DFT results

a single Co adatom on Cu(100) by RPBE (remark: the same calculation in r2SCAN+rVV10 missed its lab check on barriers) → lowest-barrier direction's hop activation energy 0.573 eV, exchange diffusion barrier with a surface atom 0.712 eV